Computed values

| Compound | Symmetry | Functional | Remark | Electron effective mass [m_e] |
|---|---|---|---|---|
| SnGe3Te4 | R-3m | HLE17 | doubtful | 0.08 |